CaZnSnN2 (P2_1/m, No. 11); r²SCAN; D_calc 5.70 g/cc; formation energy with respect to competing phases -47 meV/atom; energy of cohesion 3.84 eV per atom
Cr2SiBi (P-1, No. 2); r²SCAN+rVV10; D_calc 7.52 g/cc; formation energy with respect to competing phases 91 meV/atom; energy of cohesion 3.78 eV per atom; Fermi-level density of states 0.40 per eV per atom
Fe3Si5 (P-4n2, No. 118); r²SCAN; D_calc 5.49 g/cc; energy of cohesion 4.80 eV per atom; Fermi-level density of states 0.272 per eV per atom
PN (Pca2_1, No. 29), no spin; r²SCAN+rVV10; D_calc 2.69 g/cc; energy of cohesion 4.25 eV per atom
Be3WMo2N6 (P3m1, No. 156); r²SCAN; D_calc 7.64 g/cc; formation energy with respect to competing phases 2 meV/atom; energy of cohesion 5.86 eV per atom
CuCd2O3 (C2/c, No. 15); r²SCAN+U; D_calc 7.66 g/cc
La2NiN3 (Immm, No. 71); r²SCAN; D_calc 7.12 g/cc; energy of cohesion 5.50 eV per atom; Fermi-level density of states 0.231 per eV per atom
Zn3InAsTe3 (Pmm2, No. 25); r²SCAN+rVV10; D_calc 5.67 g/cc; formation energy with respect to competing phases 14 meV/atom; energy of cohesion 2.76 eV per atom
Au2SnO4 (P2/m); r²SCAN+rVV10; D_calc 7.86 g/cc; formation energy with respect to competing phases 151 meV/atom; energy of cohesion 3.98 eV per atom; Fermi-level density of states 0.19 per eV per atom
SnV2O5 (Cmcm, No. 63); r²SCAN+U+rVV10; D_calc 5.13 g/cc; formation energy with respect to competing phases 56 meV/atom
W3Ni (P-1, No. 2); r²SCAN; D_calc 17.42 g/cc; formation energy with respect to competing phases 52 meV/atom; energy of cohesion 7.11 eV per atom; Fermi-level density of states 0.47 per eV per atom
Au2Hf2O5 (C2/m, No. 12); r²SCAN; D_calc 10.90 g/cc; formation energy with respect to competing phases 75 meV/atom; energy of cohesion 6.24 eV per atom; Fermi-level density of states 0.07 per eV per atom